Computed values

DFT-r2SCAN gives Ir<sub>3</sub>Si(112) in I4/mcm, no. 140 a surface energy σ of 2.72 J/m^2. DFT-r2SCAN gives MgBe<sub>2</sub>S<sub>3</sub>(22-1) in Cc, no. 9 a surface energy σ of 0.81 J/m^2. DFT-r2SCAN gives Ba<sub>4</sub>TiNb<sub>9</sub>O<sub>18</sub>(001) in P4/mmm, no. 123 a surface energy σ of 1.03 J/m^2. DFT-r2SCAN gives ZnTi<sub>4</sub>N<sub>3</sub>(0001) in P6<sub>3</sub>/mmc, no. 194 a surface energy σ of 1.91 J/m^2. DFT-r2SCAN gives Mn<sub>3</sub>Rh<sub>13</sub>(100) in Im-3m, no. 229 a surface energy σ of 2.47 J/m^2. DFT-r2SCAN gives YCu<sub>2</sub>Ge<sub>2</sub>(112) in I4/mmm, no. 139 a surface energy σ of 1.28 J/m^2. DFT-r2SCAN gives BaVTeO<sub>6</sub>(11-24) in P-31c, no. 163 a surface energy σ of 0.63 J/m^2. DFT-r2SCAN gives CaGa<sub>2</sub>As<sub>2</sub>(210) in P2/m, no. 10 a surface energy σ of 0.52 J/m^2. DFT-r2SCAN gives Ca<sub>4</sub>CdSe<sub>5</sub>(11-20) in R3m, no. 160 a surface energy σ of 0.45 J/m^2. DFT-r2SCAN gives Fe<sub>5</sub>Ge<sub>2</sub>B(112) in I4/mcm, no. 140 a surface energy σ of 1.34 J/m^2. DFT-r2SCAN predicts that Sc<sub>2</sub>Fe<sub>3</sub>Al(20-21) in P6<sub>3</sub>/mmc, no. 194 has a surface energy σ of 1.98 J/m^2. r2SCAN+rVV10 predicts that AgCuZnSnTe<sub>4</sub>(114) in I-4, no. 82 (remark: may be polar) has a surface energy σ of 0.52 J/m^2.